Calculations on rock-salt MgO with 1 Be for Mg in 16 formula units ((001) film at +1% biaxial strain, space group Cm, pseudocubic axes a ≤ b, single domain at 0 K and fixed strain) with r²SCAN+rVV10 with PBEsol's Born charges and ε∞ (remark: not checked against measurements; r2SCAN+rVV10 misses the rise in permittivity seen in real (Be,Mg)O films) yield a large-signal ε_r (E ⊥ film plane, ±1 MV/cm) of 9.13, a P(1 MV/cm) − P(0) along the film normal of 0.72 μC cm⁻² and a stored energy density U (E = 1 MV/cm, out of plane) of 0.36 J/cm³. With DFT (LDA), we obtain for rutile TiO2 with 1 Al for Ti and 1 interstitial H in 8 formula units (lowest arrangement found, (101) film clamped to the lattice of MoO2, space group P1, the ideal rutile cell's axes, single domain at 0 K and fixed strain) (remark: the same calculation in r2SCAN+rVV10 missed its lab check; for one orientation of the dopants; the cell is polar, so this may be a frozen ferroelectric's response; undoped rutile TiO2 comes out much too soft) a large-signal ε_r (E ⊥ film plane, ±1 MV/cm) of 77.0, an out-of-plane ΔP at 1 MV/cm (stiffer polarity) of 6.68 μC cm⁻² and a volumetric energy storage density (ESD) at 1 MV/cm across the film thickness in the stiffer bias polarity of 3.31 J/cm³. With DFT-PBEsol, we obtain for an anatase TiO₂ supercell of 8 formula units with 2 Ti replaced by La and 1 O vacancy (lowest-energy config. found, stress = 0, SG P1, ideal anatase axes, a ≤ b, single domain, const. strain, T = 0 K) (remark: the same calculation in r2SCAN+rVV10 missed its lab check; the anatase cell is probably only metastable; the anatase cell is partly reconstructed) a large-signal permittivity along a over ±1 MV/cm of 27.3, a field-induced polarization along a at 1 MV/cm (stiffer sense) of 2.29 μC cm⁻², an energy-storage density W at E = 1 MV/cm (E ∥ a, stiffer sense) of 1.13 J/cm³, an induced polarization P_ind (1 MV/cm, E ∥ a, softer sense) of 2.38 μC cm⁻² and an energy storage density at 1 MV/cm along the a axis, in the softer sense of 1.19 J/cm³. With r²SCAN+rVV10 with PBEsol's Born charges and ε∞, we obtain for anatase-type TiO₂ with Zr occupying 1 of the Ti sites in 8 formula units ((001)-oriented film under 0% biaxial strain, space group P4̄2m, axes of the ideal anatase cell with a ≤ b, single domain, 0 K, constant strain) (remark: this method missed its lab check) a large-signal ε_r (E ⊥ film plane, ±1 MV/cm) of 25.8, a P(1 MV/cm) − P(0) along the film normal of 2.19 μC cm⁻² and a stored energy density U (E = 1 MV/cm, out of plane) of 1.09 J/cm³. With DFT-PBEsol, we obtain for anatase TiO₂ co-doped with 1 Y on Ti and 1 Cl on O sites per 8 formula units (lowest-energy config. found, stress = 0, SG P1, ideal anatase axes, a ≤ b, single domain, const. strain, T = 0 K) (remark: the same calculation in r2SCAN+rVV10 missed its lab check; functionals give different space groups; seems to include a switch that may be irreversible; the cell is polar, so this may be a frozen ferroelectric's response) a ΔD/(ε_0 ΔE) along b between E = ±1 MV/cm of 96.9, an induced polarization along b at 1 MV/cm (stiffer sense) of 5.00 μC cm⁻², a charged energy density for a b-axis field of 1 MV/cm with the dielectrically stiffer polarity of 2.13 J/cm³, a field-induced polarization at 1 MV/cm along b in the softer sense of 11.99 μC cm⁻² and a dielectric energy density at 1 MV/cm applied in the more easily polarised sense of the b axis of 2.12 J/cm³. Calculations on rock-salt-structured MgO with Mg-site Be substitution (4 in 16 f.u.) (one quasi-random cell, (111) film at +1% biaxial strain, space group P1, pseudocubic axes a ≤ b ≤ c, single domain at 0 K and fixed strain) with DFT (LDA) (remark: not checked against measurements; for one orientation of the dopants; r2SCAN+rVV10 misses the rise in permittivity seen in real (Be,Mg)O films) yield a large-signal ε_r (E ⊥ film plane, ±1 MV/cm) of 9.32, a P(1 MV/cm) − P(0) along the film normal of 0.74 μC cm⁻² and a stored energy density U (E = 1 MV/cm, out of plane) of 0.37 J/cm³. With DFT (LDA), we obtain for a (001)-oriented SrTiO₃/BaTiO₃ perovskite superlattice (2 and 2 cation planes in turn, stress-free, space group Cm, pseudocubic axes a ≤ b, single domain at 0 K and fixed strain) (remark: the same calculation in r2SCAN+rVV10 missed its lab check; seems to include a switch that may be irreversible; the cell is polar, so this may be a frozen ferroelectric's response; its symmetry isn't settled; omits the quantum motion that keeps real SrTiO3 non-polar) an out-of-plane dielectric constant between fields of ±1 MV/cm of 249, a polarization induced by 1 MV/cm (normal to the layers, in the stiffer sense) of 8.65 μC/cm², an energy density stored at 1 MV/cm (normal to the layers, in the stiffer sense) of 3.68 J/cm³, a polarization induced by 1 MV/cm (normal to the layers, in the softer sense) of 35.34 μC/cm² and an energy density stored at 1 MV/cm (normal to the layers, in the softer sense) of 4.81 J/cm³. With DFT (LDA), we obtain for rutile TiO2 with 1 Ba for Ti and 2 Ta for Ti in 16 formula units (lowest arrangement found, stress-free, space group P1, the ideal rutile cell's axes a ≤ b, single domain at 0 K and fixed strain) (remark: the same calculation in r2SCAN+rVV10 missed its lab check; the rutile cell is partly reconstructed; the rutile cell can't hold a distortion that may lower it; the cell is polar, so this may be a frozen ferroelectric's response; undoped rutile TiO2 comes out much too soft) a large-signal permittivity along c over ±1 MV/cm of 225, an induced dipole moment per unit volume at 1 MV/cm along +c or −c, whichever is dielectrically stiffer of 16.09 μC cm⁻², a stored energy density at 1 MV/cm along c (stiffer field polarity) of 7.41 J/cm³, a field-induced polarization at 1 MV/cm along c (softer field polarity) of 23.52 μC cm⁻² and a volumetric energy density stored on charging to 1 MV/cm along c with the softer bias polarity of 11.76 J/cm³. Calculations on rutile TiO2 with 1 Mg for Ti and 1 O vacancy in 8 formula units (lowest arrangement found, (110) film clamped to the lattice of SnO2, space group P1, the ideal rutile cell's axes a ≤ b, single domain at 0 K and fixed strain) with DFT-PBEsol (remark: the same calculation in r2SCAN+rVV10 missed its lab check; for one orientation of the dopants; the cell is polar, so this may be a frozen ferroelectric's response; undoped rutile TiO2 comes out much too soft) yield a large-signal ε_r (E ⊥ film plane, ±1 MV/cm) of 32.9, an out-of-plane ΔP at 1 MV/cm (stiffer polarity) of 2.82 μC cm⁻² and a volumetric energy storage density (ESD) at 1 MV/cm across the film thickness in the stiffer bias polarity of 1.41 J/cm³. Calculations on rutile-phase TiO₂ ((100) film strained 50% of the way to the lattice of WO2, space group C2, the ideal rutile cell's axes, single domain at 0 K and fixed strain) with DFT-PBEsol (remark: the same calculation in r2SCAN+rVV10 missed its lab check; undoped rutile TiO2 comes out much too soft) yield a large-signal ε_r (E ⊥ film plane, ±1 MV/cm) of 194, a P(1 MV/cm) − P(0) along the film normal of 17.06 μC cm⁻² and a stored energy density U (E = 1 MV/cm, out of plane) of 9.78 J/cm³. Calculations on Mg-substituted rutile TiO₂ (8-f.u. supercell, 2 Mg_Ti, 2 oxygen vacancies) (minimum-energy configuration among those tried, relaxed to σ = 0, SG P1, ideal rutile axes a ≤ b, one domain, 0 K, constant strain) with r²SCAN+rVV10 with PBEsol's Born charges and ε∞ (remark: this method missed its lab check; the rutile cell is probably only metastable; undoped rutile TiO2 comes out much too soft) yield a ΔD/(ε_0 ΔE) along b between E = ±1 MV/cm of 25.6, an induced polarization along b at 1 MV/cm (stiffer sense) of 2.16 μC cm⁻², a charged energy density for a b-axis field of 1 MV/cm with the dielectrically stiffer polarity of 1.07 J/cm³, a field-induced polarization at 1 MV/cm along b in the softer sense of 2.19 μC cm⁻² and a dielectric energy density at 1 MV/cm applied in the more easily polarised sense of the b axis of 1.10 J/cm³. Calculations on the perovskite modification of SrZrO₃ (monodomain (001) epilayer at 0 K, +2% equibiaxial strain, Pnma, pseudocubic a ≤ b, fixed-strain boundary conditions) with DFT (LDA) (remark: not checked against measurements) yield a large-signal ε_r (E ⊥ film plane, ±1 MV/cm) of 30.7, a P(1 MV/cm) − P(0) along the film normal of 2.63 μC cm⁻² and a stored energy density U (E = 1 MV/cm, out of plane) of 1.31 J/cm³. With r²SCAN+rVV10 with PBEsol's Born charges and ε∞, we obtain for TiO₂:Be,F (rutile, 1 Be_Ti + 2 F_O in 8 f.u.) (Cm symmetry, lowest in energy of the configurations tested, zero-stress cell, axes as in ideal rutile (a ≤ b), single domain at constant strain and 0 K) (remark: this method missed its lab check; the cell is polar, so this may be a frozen ferroelectric's response; undoped rutile TiO2 comes out much too soft) a large-signal permittivity along c over ±1 MV/cm of 87.8, an induced polarization along c at 1 MV/cm of 7.69 μC cm⁻² and a c-axis energy storage density (ESD) at 1 MV/cm of 3.81 J/cm³. Calculations on a (100) superlattice of rutile TiO2 and ZrO2 (2 and 2 cation planes in turn, stress-free, space group Pc, the ideal rutile cell's axes, single domain at 0 K and fixed strain) with DFT-PBEsol (remark: the same calculation in r2SCAN+rVV10 missed its lab check; the cell is polar, so this may be a frozen ferroelectric's response; undoped rutile TiO2 comes out much too soft) yield an out-of-plane dielectric constant between fields of ±1 MV/cm of 44.8, a field-induced out-of-plane polarization at 1 MV/cm of 3.88 μC cm⁻² and an energy-storage density W at E = 1 MV/cm (E ⊥ layers) of 1.93 J/cm³. Calculations on an anatase TiO₂ supercell of 16 formula units with 2 Ti replaced by Al and 1 O vacancy (stress-free P2/m cell, most stable atomic arrangement found, axes from the ideal anatase lattice (a ≤ b), evaluated for a single domain at 0 K with strain clamped) with DFT-PBEsol (remark: the same calculation in r2SCAN+rVV10 missed its lab check) yield a ΔD/(ε_0 ΔE) along b between E = ±1 MV/cm of 56.1, an induced dipole moment per unit volume along b in a 1 MV/cm field of 4.88 μC cm⁻² and an energy-storage density W at E = 1 MV/cm (E ∥ b) of 2.42 J/cm³. Calculations on Sr-site-substituted SrTiO₃ in the perovskite structure (3 Ba per 4 f.u.) (lowest arrangement found, (111) film clamped to the lattice of SrRuO3, space group Pm, pseudocubic axes a ≤ b ≤ c, single domain at 0 K and fixed strain) with r²SCAN+rVV10 with PBEsol's Born charges and ε∞ (remark: this method missed its lab check; for one orientation of the dopants; the cell is polar, so this may be a frozen ferroelectric's response; omits the quantum motion that keeps real SrTiO3 non-polar) yield a large-signal ε_r (E ⊥ film plane, ±1 MV/cm) of 72.3, an out-of-plane ΔP at 1 MV/cm (stiffer polarity) of 4.76 μC cm⁻² and a volumetric energy storage density (ESD) at 1 MV/cm across the film thickness in the stiffer bias polarity of 2.25 J/cm³. With DFT-PBEsol, we obtain for rutile TiO₂ with 1 Ti replaced by Ge in a supercell of 8 formula units ((110)-oriented film under 0% biaxial strain, space group C2/m, axes of the ideal rutile cell with a ≤ b, single domain, 0 K, constant strain) (remark: the same calculation in r2SCAN+rVV10 missed its lab check; for one orientation of the dopants; undoped rutile TiO2 comes out much too soft) a large-signal ε_r (E ⊥ film plane, ±1 MV/cm) of 114, a P(1 MV/cm) − P(0) along the film normal of 10.01 μC cm⁻² and a stored energy density U (E = 1 MV/cm, out of plane) of 5.44 J/cm³. Calculations on the perovskite modification of SrTiO₃ ((111) film clamped to the lattice of CaRuO3, space group P-1, pseudocubic axes a ≤ b ≤ c, single domain at 0 K and fixed strain) with DFT-PBEsol (remark: the same calculation in r2SCAN+rVV10 missed its lab check; omits the quantum motion that keeps real SrTiO3 non-polar) yield a large-signal ε_r (E ⊥ film plane, ±1 MV/cm) of 247, a P(1 MV/cm) − P(0) along the film normal of 21.75 μC cm⁻² and a stored energy density U (E = 1 MV/cm, out of plane) of 7.36 J/cm³. With r²SCAN+rVV10 with PBEsol's Born charges and ε∞, we obtain for the perovskite modification of SrTiO₃ ((001) film at 0% biaxial strain, space group Cc, pseudocubic axes a ≤ b, single domain at 0 K and fixed strain) (remark: this method missed its lab check; functionals disagree on how polar it is; seems to include a switch that may be irreversible; the cell is polar, so this may be a frozen ferroelectric's response; its symmetry isn't settled; omits the quantum motion that keeps real SrTiO3 non-polar) a large-signal ε_r (E ⊥ film plane, ±1 MV/cm) of 247, an out-of-plane ΔP at 1 MV/cm (stiffer polarity) of 13.50 μC cm⁻² and a volumetric energy storage density (ESD) at 1 MV/cm across the film thickness in the stiffer bias polarity of 4.90 J/cm³. Calculations on perovskite-phase SrTiO₃ with La occupying 1 of the Sr sites and Al occupying 1 of the Ti sites in 4 formula units (lowest arrangement found, (001) film clamped to the lattice of SrMoO3, space group P1, pseudocubic axes a ≤ b, single domain at 0 K and fixed strain) with r²SCAN+rVV10 with PBEsol's Born charges and ε∞ (remark: this method missed its lab check; for one orientation of the dopants; the cell is polar, so this may be a frozen ferroelectric's response; omits the quantum motion that keeps real SrTiO3 non-polar) yield a large-signal ε_r (E ⊥ film plane, ±1 MV/cm) of 47.8, an out-of-plane ΔP at 1 MV/cm (stiffer polarity) of 4.13 μC cm⁻² and a volumetric energy storage density (ESD) at 1 MV/cm across the film thickness in the stiffer bias polarity of 2.06 J/cm³. Calculations on layered perovskite Sr₂TiO₄ (Ruddlesden-Popper type) with Sn occupying 2 of the Ti sites in every 4 formula units (lowest arrangement found, stress-free, space group Cmmm, the ideal Ruddlesden-Popper cell's axes a ≤ b, single domain at 0 K and fixed strain) with r²SCAN+rVV10 with PBEsol's Born charges and ε∞ (remark: this method missed its lab check; its symmetry isn't settled) yield a ΔD/(ε_0 ΔE) along b between E = ±1 MV/cm of 29.0, an induced dipole moment per unit volume along b in a 1 MV/cm field of 2.48 μC cm⁻² and an energy-storage density W at E = 1 MV/cm (E ∥ b) of 1.24 J/cm³. With DFT (LDA), we obtain for TiO₂ anatase ((100)-oriented single-domain I41/amd film, biaxial misfit strain u_m = 0%, crystal axes of parent anatase, 0 K, fixed-strain boundary conditions) (remark: the same calculation in r2SCAN+rVV10 missed its lab check) a large-signal ε_r (E ⊥ film plane, ±1 MV/cm) of 53.0, a P(1 MV/cm) − P(0) along the film normal of 4.61 μC cm⁻² and a stored energy density U (E = 1 MV/cm, out of plane) of 2.29 J/cm³. Calculations on the Sr₃Ti₂O₇ member of the Ruddlesden-Popper homologous series ((001) film clamped to the lattice of SrMoO3, space group Fmm2, the ideal Ruddlesden-Popper cell's axes a ≤ b, single domain at 0 K and fixed strain) with r²SCAN+rVV10 with PBEsol's Born charges and ε∞ (remark: this method missed its lab check; functionals give different space groups; the cell is polar, so this may be a frozen ferroelectric's response) yield a large-signal ε_r (E ⊥ film plane, ±1 MV/cm) of 24.0, a P(1 MV/cm) − P(0) along the film normal of 2.04 μC cm⁻² and a stored energy density U (E = 1 MV/cm, out of plane) of 1.02 J/cm³. Calculations on SrTiO₃ (perovskite, 4 f.u.) with 1 Bi-for-Sr and 1 Li-for-Sr substitutions (most favorable arrangement found, cell and ions relaxed, space group Pm, pseudo-cubic axes with a ≤ b ≤ c, monodomain fixed-strain response at 0 K) with DFT (LDA) (remark: the same calculation in r2SCAN+rVV10 missed its lab check; the cell is polar, so this may be a frozen ferroelectric's response; omits the quantum motion that keeps real SrTiO3 non-polar) yield a large-signal permittivity along a over ±1 MV/cm of 96.9, a dielectric polarisation induced along a by a 1 MV cm⁻¹ field of 8.49 μC cm⁻² and an energy storage density at 1 MV/cm along the a axis of 4.22 J/cm³. Calculations on the perovskite modification of KNbO₃ (single-domain P4mm film, (001) orientation, biaxial strain of -2%, a ≤ b in pseudocubic notation, fixed cell at 0 K) with DFT-PBEsol (remark: the same calculation in r2SCAN+rVV10 missed its lab check; the cell is polar, so this may be a frozen ferroelectric's response) yield a large-signal ε_r (E ⊥ film plane, ±1 MV/cm) of 15.1, an out-of-plane ΔP at 1 MV/cm (stiffer polarity) of 1.25 μC cm⁻² and a volumetric energy storage density (ESD) at 1 MV/cm across the film thickness in the stiffer bias polarity of 0.62 J/cm³. Calculations on rutile TiO2 with 4 Al for Ti and 4 Ta for Ti in 8 formula units (lowest arrangement found, stress-free, space group P-421m, the ideal rutile cell's axes a ≤ b, single domain at 0 K and fixed strain) with r²SCAN+rVV10 with PBEsol's Born charges and ε∞ (remark: this method missed its lab check; undoped rutile TiO2 comes out much too soft) yield a ΔD/(ε_0 ΔE) along b between E = ±1 MV/cm of 29.9, an induced dipole moment per unit volume along b in a 1 MV/cm field of 2.56 μC cm⁻² and an energy-storage density W at E = 1 MV/cm (E ∥ b) of 1.28 J/cm³. Calculations on Ga-substituted rutile TiO₂ (8-f.u. supercell, 4 Ga_Ti, 2 oxygen vacancies) (minimum-energy configuration among those tried, relaxed to σ = 0, SG P1, ideal rutile axes a ≤ b, one domain, 0 K, constant strain) with DFT (LDA) (remark: the same calculation in r2SCAN+rVV10 missed its lab check; the rutile cell is probably only metastable; undoped rutile TiO2 comes out much too soft) yield a large-signal permittivity along a over ±1 MV/cm of 30.3, a field-induced polarization along a at 1 MV/cm (stiffer sense) of 2.53 μC cm⁻², an energy-storage density W at E = 1 MV/cm (E ∥ a, stiffer sense) of 1.25 J/cm³, an induced polarization P_ind (1 MV/cm, E ∥ a, softer sense) of 2.66 μC cm⁻² and an energy storage density at 1 MV/cm along the a axis, in the softer sense of 1.35 J/cm³. With r²SCAN+rVV10 with PBEsol's Born charges and ε∞, we obtain for SrTiO₃ (perovskite, 8 f.u.) with 1 Sc-for-Ti and 1 Nb-for-Ti substitutions (stress-free P1 cell, most stable ordering found, pseudocubic frame with a ≤ b ≤ c, single-domain state at 0 K, strain held fixed) (remark: this method missed its lab check; functionals give different space groups; seems to include a switch that may be irreversible; the cell is polar, so this may be a frozen ferroelectric's response; omits the quantum motion that keeps real SrTiO3 non-polar) a ΔD/(ε_0 ΔE) along b between E = ±1 MV/cm of 186, an induced polarization along b at 1 MV/cm (stiffer sense) of 10.27 μC cm⁻², a charged energy density for a b-axis field of 1 MV/cm with the dielectrically stiffer polarity of 4.13 J/cm³, a field-induced polarization at 1 MV/cm along b in the softer sense of 22.47 μC cm⁻² and a dielectric energy density at 1 MV/cm applied in the more easily polarised sense of the b axis of 4.16 J/cm³. Calculations on rutile-type TiO₂ with 1 Ga and 1 Ta substituted on the Ti sublattice per 8-formula-unit cell (Cm symmetry, lowest in energy of the configurations tested, zero-stress cell, axes as in ideal rutile (a ≤ b), single domain at constant strain and 0 K) with DFT (LDA) (remark: the same calculation in r2SCAN+rVV10 missed its lab check; seems to include a switch that may be irreversible; the cell is polar, so this may be a frozen ferroelectric's response; undoped rutile TiO2 comes out much too soft) yield a ΔD/(ε_0 ΔE) along b between E = ±1 MV/cm of 161, an induced polarization along b at 1 MV/cm (stiffer sense) of 10.68 μC cm⁻², a charged energy density for a b-axis field of 1 MV/cm with the dielectrically stiffer polarity of 5.16 J/cm³, a field-induced polarization at 1 MV/cm along b in the softer sense of 17.61 μC cm⁻² and a dielectric energy density at 1 MV/cm applied in the more easily polarised sense of the b axis of 5.46 J/cm³. Calculations on a (101)-oriented TiO₂/HfO₂ superlattice in the rutile structure (period of 2 + 1 cation planes, zero-stress cell, P21/c symmetry, axes of the ideal rutile cell, single domain, constant strain, T = 0 K) with DFT (LDA) (remark: the same calculation in r2SCAN+rVV10 missed its lab check; the rutile cell can't hold a distortion that may lower it; undoped rutile TiO2 comes out much too soft) yield an out-of-plane dielectric constant between fields of ±1 MV/cm of 81.1, a field-induced out-of-plane polarization at 1 MV/cm of 7.09 μC cm⁻² and an energy-storage density W at E = 1 MV/cm (E ⊥ layers) of 3.53 J/cm³. Calculations on rutile-type TiO₂ with 1 Al and 1 Ta substituted on the Ti sublattice per 16-formula-unit cell (lowest arrangement found, stress-free, space group Fmmm, the ideal rutile cell's axes a ≤ b, single domain at 0 K and fixed strain) with DFT-PBEsol (remark: the same calculation in r2SCAN+rVV10 missed its lab check; undoped rutile TiO2 comes out much too soft) yield a large-signal permittivity along c over ±1 MV/cm of 284, an induced polarization along c at 1 MV/cm of 25.09 μC cm⁻² and a c-axis energy storage density (ESD) at 1 MV/cm of 9.92 J/cm³. With DFT (LDA), we obtain for the perovskite modification of CaHfO₃ (film with -2% biaxial strain in the (111) plane, P21/c symmetry, pseudocubic frame with a ≤ b ≤ c, single-domain state at constant strain and 0 K) (remark: not checked against measurements) a large-signal ε_r (E ⊥ film plane, ±1 MV/cm) of 29.4, a P(1 MV/cm) − P(0) along the film normal of 2.52 μC cm⁻² and a stored energy density U (E = 1 MV/cm, out of plane) of 1.25 J/cm³.